Computed values

Crystal & Symmetry & Case & Method & Remark & Result \\
\hline
LiGaSi & F-43m & (110) surface, 22.6 Å film & DFT-LDA & doubtful & work function φ 4.29 eV \\
Ti$_2$TaZn$_6$ intermetallic & P6/mmm & Au incorporated on the Zn sublattice, 1 in 18 & r2SCAN meta-GGA & - & density of states N(E) averaged over approximately E$_F$ ± 0.4 eV 0.621 states/eV per atom \\
Mo2GeSi3 & P4mm & - & DFT (PBEsol) & - & density of states N(E) averaged over approximately E$_F$ ± 0.2 eV 0.103 states/eV per atom; Voigt–Reuss–Hill shear modulus 176.4 GPa; modulus of elasticity (Hill average) 412.6 GPa; C$_{11}$ 390.7 GPa; C$_{12}$ 122.2 GPa; C$_{13}$ 94.54 GPa \\
Mg$_2$Tl intermetallic & P-62m & - & r2SCAN meta-GGA & - & density of states N(E) averaged over approximately E$_F$ ± 0.2 eV 0.349 states/eV per atom \\
TiCuAl2 & P1 & neutral Cu-on-Al antisite (next to 9 Al and 3 Cu), 36-atom cell & rev-vdW-DF2 & - & density of states N(E) averaged over approximately E$_F$ ± 0.4 eV 0.669 states/eV per atom \\
HfTaSe2Te2 & C2/m & - & rVV10 & - & atomic volume 26.9 Å3/atom \\
niobium selenide Nb$_2$Se$_9$ & C2/c & neutral Se vacancy (site 5 of 5), 44-atom cell, Se-rich & HSE06+D3(BJ) & doubtful: it includes the strain energy of another functional's geometry & defect formation enthalpy ΔH$_f$ 1.29 eV \\
rutile VO$_2$ & - & Se incorporated on the O sublattice, 25% Se & r2SCAN meta-GGA & - & density of states N(E) averaged over approximately E$_F$ ± 0.4 eV 0.423 states/eV per atom; electron spin polarization in an energy window around E$_F$ 80.96 %; total spin moment m$_s$ of the cell 2.016 Bohr magnetons; largest on-site spin moment 1.101 Bohr magnetons \\
HfAu2Zn & - & (110) film, about 9 Å thick, with Sc for the outermost Hf & HSE06 hybrid DFT & - & work function φ 3.99 eV \\
Mo$_2$S$_3$Te & - & W incorporated on the Mo sublattice (next to 4 S and 2 Te) in a sheet, 1 in 12 & r2SCAN+rVV10 & doubtful & conduction band minimum below the vacuum level 4.75 eV \\
CaZnAs & C2/m & (010) surface, 10.5 Å film & DFT-LDA & - & VBM depth below vacuum 3.68 eV \\
Pt$_3$AgCu$_8$ intermetallic & - & film, in (001) orientation,, about 13 Å thick ({111} on the underlying cubic axes), with Ni for the outermost Cu & HSE06 hybrid DFT & - & calculated band gap 0.00 eV \\